Within GLLB-SC, monoclinic Ga6P4SbAs [Pm, No. 6] ((001) in-plane biaxial strain of -1.2%) is found to have a theoretical band gap of 0.93 eV. zinc-blende aluminum antimonide was studied in GW (G₀W₀@PBE), where its theoretical band gap equals 1.76 eV. In experiments on AlSb (F-43m), the band gap is 1.58 eV (indirect). trigonal ordered In0.25Ga0.75Se [P3m1, No. 156] (ε_[11-20] = +2.4%, uniaxial) was studied in PBE+D3(BJ), where its theoretical band gap equals 0.36 eV. Ga4TeSe2S [P3m1] was studied in GW (G₀W₀@PBEsol), where its theoretical band gap equals 1.05 eV. Within mBJ, insoluble anhydrite (calcium sulfate) (ε_[100] = +0.8%, uniaxial) is found to have a theoretical band gap of 8.32 eV. 2H-AuAlO2 was studied in GW (G₀W₀@PBE), where its theoretical band gap equals 1.57 eV. Within TPSS, orthorhombic InGaAlAs3 [Imm2, No. 44] ((100) in-plane biaxial strain of +1.5%) is found to have a theoretical band gap of 0.22 eV. Within DFT-PBEsol, orthorhombic Ba2CdGeO5 [Pmm2, No. 25] (pressure: 12 GPa) is found to have a theoretical band gap of 0.00 eV. Within DFT-r2SCAN, high-temperature tetragonal lanthanum cuprate (ε = +2% along [001], all other strain components zero) is found to have a theoretical band gap of 0.00 eV. Within HSEsol, trigonal Ga3P2As [P3m1, No. 156] is found to have a theoretical band gap of 1.98 eV. MgTiO3 [P4mm] was studied in PBE0, where its theoretical band gap equals 5.43 eV. Experimentally, MgTiO3 (geikielite, R-3) has a band gap of 3.7 eV. 14H-SiC [P3m1] was studied in HSE06@PBE, where its theoretical band gap equals 2.74 eV. In experiments on SiC (3C), the band gap is 2.3 eV (indirect; same value listed for 0 K and room temperature). Within DFT-PBE, orthorhombic CoNiCu2 [Pmm2, No. 25] (ε_[001] = +0.5%, uniaxial) is found to have a theoretical band gap of 0.00 eV. Within HSE06@PBE, monoclinic hafnium tetrachloride [P2/c, No. 13] (ε_[001] = -1%, uniaxial) is found to have a theoretical band gap of 5.47 eV. orthorhombic zirconium diphosphide [Pnma, No. 62] (ε = -1.5% along [010], all other strain components zero) was studied in DFT-PBEsol, where its theoretical band gap equals 0.00 eV. orthorhombic ordered SnW0.5Mo0.5S4 [Pmm2, No. 25] was studied in DFT (LDA), where its theoretical band gap equals 0.00 eV. Within DFT-PBE, alpha-tin selenide ((100) in-plane biaxial strain of -2.4%) (remark: doubtful: the k-points may have missed a band edge, or a crossing of bands) is found to have a theoretical band gap of 0.18 eV. Experimentally, unstrained SnSe (α, Pnma) has a band gap of 0.86 eV. Within GW (G₀W₀@PBE), monoclinic HfSSe [P2_1/m, No. 11] (ε_[001] = -0.8%, uniaxial) is found to have a theoretical band gap of 1.20 eV. cubic Al4PN3 [P-43m, No. 215] was studied in DFT-HSE06 (remark: doubtful: the step to a band edge, which was taken from another method's bands, may not hold here), where its theoretical band gap equals 0.53 eV. Mg3CdZn2Te6 [P3m1] was studied in DFT-PBE, where its theoretical band gap equals 1.07 eV. orthorhombic ordered In0.5Ga0.5P0.25As0.5Sb0.25 [Pmm2, No. 25] was studied in revPBE+D3(BJ), where its theoretical band gap equals 0.00 eV. Within PBE0, cubic gallium phosphide is found to have a theoretical band gap of 3.05 eV. In the lab, GaP (F-43m) shows a band gap of 2.26 eV (zinc blende, indirect). SnHfO4 [Cmmm] was studied in DFT (LDA), where its theoretical band gap equals 2.02 eV. Within LAK, In3GaPAs3 [R3m] (+1.5% uniaxial strain along [11-20]) is found to have a theoretical band gap of 0.34 eV.